Calculated properties

formula & space group & case & theory & remark & result \\
\hline
diamond cubic Si & - & Sn on a lattice site neighboring S on a lattice site, charge-state-specific ground-state geometry & HSE06 & - & transition level above valence band (+2/+1) 0.59 eV; pressure coefficient of the transition level's height above the valence band (+2/+1) -3 meV/GPa; pressure coefficient of the transition level's depth below the conduction band (+2/+1) -14 meV/GPa \\
O interstitial in an amorphous Ga-Zn mixed oxide (Ga:Zn = 5:1 by moles of metal) & - & where the defect of charge 0 is a peroxide species, each O coordinated to Ga and Zn, the first at 1.98 and 2.02 Å, the second at 1.89 and 2.06 Å, respectively & HSE06 & a learned potential made the glass; not checked against measurements, and a related check on crystals missed; one site in one model; includes a lasting rearrangement of the glass & transition level above valence band (0/-2) 1.82 eV \\
Rh atom inserted into amorphous HfAl2O5 & - & averaged over cells with only the lowest-energy site of each counted & PBEsol on r2SCAN geometries & not checked against measurements; a learned potential made the glass & transition level above valence band (+3/+2) 1.20 eV; transition level above valence band (+2/+1) 1.24 eV; transition level above valence band (+1/-1) 2.55 eV \\
GaAl7N8 & Cm & Ir on Ga's site, an ordered alloy & DD-RSH-CAM & spin-orbit coupling matters here, and is left out; less sure for a partly filled d or f shell & transition level above valence band (+2/+1) 2.00 eV; transition level below conduction band (+2/+1) 3.98 eV; transition level above valence band (+1/0) 2.66 eV; transition level below conduction band (+1/0) 3.33 eV; transition level above valence band (0/-1) 3.50 eV; transition level below conduction band (0/-1) 2.49 eV \\
Al7BN8 & Cm, no. 8 & Au interstitial defect, chemically ordered alloy & G0W0@r2SCAN + r2SCAN relaxation energies & a lower state may be missing; spin-orbit coupling matters here, and is left out; less sure for a partly filled d or f shell; a charge may not be stable; the host's gap may be too narrow; not converged with the cell's size; not checked against measurements & transition level above valence band (+2/+1) -0.01 eV; transition level above valence band (-1/-2) 4.99 eV \\
ScAl7N8 & Cm, no. 8 & vanadium-on-Al substitution, chemically ordered alloy, 2a site, 4 N neighbors, mean bond length 1.91 Å & DD-RSH-CAM & less sure for a partly filled d or f shell; a charge may not be stable; this method missed its lab check & transition level above valence band (-1/-2) 5.96 eV; transition level below conduction band (-1/-2) 0.04 eV \\
zincite (ZnO) & - & Ir-on-Zn substitution & r2SCAN with HSE06 band edges & spin-orbit coupling matters here, and is left out; less sure for a partly filled d or f shell; the host's gap may be too narrow & transition level above valence band (+2/+1) 1.57 eV; transition level below conduction band (+2/+1) 0.98 eV; transition level below conduction band (+1/0) 0.38 eV \\
4H-SiC & - & P-on-C substitution neighboring an As-on-Si substitution, hk configuration, C(h) and Si(k) sites, total magnetic moment 1 μ_B for q = +1 and 0 μ_B for q = 0 & DD-r2SCAN & one charge is never the lowest (negative U); the same atoms are lower as another defect & transition level above valence band (+1/0) 2.64 eV; transition level below conduction band (+1/0) 0.86 eV \\
HfZrO4 & Pc, no. 7 & Sc-on-Hf substitution neighboring a F-on-O substitution, ordered alloy, lowest-energy configuration for each charge state & HSEsol & not checked against measurements & transition level above valence band (0/-1) 5.52 eV; pressure coefficient of the transition level's height above the valence band (0/-1) 18 meV/GPa; pressure coefficient of the transition level's depth below the conduction band (0/-1) -4 meV/GPa \\
an extra Ni atom in amorphous In2O3 & - & mean over cells' lowest sites & PBEsol on r2SCAN geometries & not checked against measurements; a learned potential made the glass; charge or spin leaves the guest in some cells; an electronic state is unsure; this method may prefer other sites & transition level above valence band (+3/+2) 0.52 eV \\
Ga3AlP4 & P-43m, no. 215 & Cl interstitial defect, chemically ordered alloy & G0W0@r2SCAN + r2SCAN relaxation energies & a lower state may be missing; not converged with the cell's size; not checked against measurements & transition level above valence band (+1/-1) 1.50 eV \\
wurtzite AlN & - & H interstitial defect neighboring a B-on-Al substitution, spin state with total moment 1 μB for defect charge 0 and 0 μB for defect charge -1, metastable form of the defect at charge -1 & HSE06 & one charge is never the lowest (negative U) & transition level above valence band (0/-1) 4.88 eV; transition level below conduction band (0/-1) 0.72 eV \\
monoclinic HfO2 & P21/c & Al on Hf's site next to Sn on Hf's site, in its lowest form at each charge & HSE06 & not checked against measurements & transition level above valence band (-1/-3) 4.47 eV; pressure coefficient of the transition level's height above the valence band (-1/-3) 47 meV/GPa; pressure coefficient of the transition level's depth below the conduction band (-1/-3) -47 meV/GPa \\
single S adatom on a freestanding 1T-HfS2 monolayer & - & - & HSE06 & one charge is never the lowest in HSE06 (negative U); a charge is only barely stable; such values missed their lab check & transition level above valence band (-1/-2) 1.96 eV; transition level below conduction band (-1/-2) 0.23 eV \\
Ge4SeS3 & P-1, no. 2 & O-on-S substitution, ordered-alloy cell, site 2i, Ge coordination number 3, mean interatomic distance to these Ge atoms 2.43 Å & DD-RSH-CAM & a charge may not be stable & transition level above valence band (0/-2) 1.48 eV; transition level below conduction band (0/-2) 0.09 eV \\
monoclinic ZrO2 & P2_1/c, no. 14 & As-on-O substitution, O site, CN = 4 (Zr), d_avg = 2.21 Å, M = 1 μB (q = +4), 0 μB (q = +3) & r2SCAN & it has rearranged away from the named sites; one charge is never the lowest (negative U); this method missed its lab check & transition level above valence band (+4/+3) 0.96 eV; transition level below conduction band (+4/+3) 3.19 eV \\
wurtzite GaN & - & F interstitial defect neighboring a Fe-on-Ga substitution, spin state with total moment 3 μB for defect charge +1 and 4 μB for defect charge 0, metastable form of the defect at charge 0 & HSE06 & the same atoms are lower as another defect; may be a broken-symmetry spin state; the pair isn't bound at some charges & transition level above valence band (+1/0) 0.33 eV; transition level below conduction band (+1/0) 2.89 eV \\
MgZn7Se8 & F-43m, no. 216 & Ru-on-Mg substitution, chemically ordered alloy & r2SCAN with HSE06 band edges & less sure for a partly filled d or f shell; the host's gap may be too narrow & transition level above valence band (+2/+1) 0.65 eV; transition level below conduction band (+2/+1) 1.85 eV; transition level above valence band (+1/0) 1.21 eV; transition level below conduction band (+1/0) 1.28 eV; transition level above valence band (0/-1) 1.92 eV; transition level below conduction band (0/-1) 0.58 eV \\
rutile TiO2 & P42/mnm & In on Ti's site & HSE06 & the host's gap is unsure; set by a bond between the host's own atoms, which hardly bind the guest; not checked against measurements & transition level above valence band (+1/-1) 0.50 eV; transition level below conduction band (+1/-1) 2.92 eV \\
interstitial Au atom in organosilicate glass (SiCOH) with CH3:Si = 1:1 & - & averaged over cells with only the lowest-energy site of each counted & DD-PBE0 on r2SCAN geometries & not checked against measurements; the glass is a bond-switching model & transition level above valence band (0/-1) 5.38 eV \\
corundum-type Ga2O3 & - & Au interstitial defect & r2SCAN with HSE06 band edges & a lower state may be missing; spin-orbit coupling matters here, and is left out; less sure for a partly filled d or f shell; a charge may not be stable; the host's gap may be too narrow; the guest may have taken a host atom's site & transition level above valence band (+2/+1) 2.37 eV; transition level below conduction band (+2/+1) 2.27 eV \\
zircon-type HfSiO4 & - & N-on-O substitution & r2SCAN with HSE06 band edges & an unsure finite-size correction; the carriers may be the host's own; a charge may not be stable; the host's gap may be too narrow; this method missed its lab check & transition level above valence band (+5/+4) 0.33 eV; transition level below conduction band (+5/+4) 6.91 eV \\
α-Al2O3 & R-3c & interstitial Fe, net spin 3 μB at charge +1 and 2 μB at charge 0 & HISS & this method missed its lab check & transition level above valence band (+1/0) 7.64 eV; transition level below conduction band (+1/0) 1.81 eV \\
rhombohedral BaTiO3 & R3m, no. 160 & Ni-on-Ba substitution & HSE06 & less sure for a partly filled d or f shell; the host's gap is unsure; this method missed its lab check & transition level above valence band (+2/+1) 0.42 eV; transition level below conduction band (+2/+1) 3.74 eV; transition level above valence band (+1/0) 1.41 eV; transition level below conduction band (+1/0) 2.75 eV; transition level above valence band (0/-1) 3.24 eV; transition level below conduction band (0/-1) 0.92 eV \\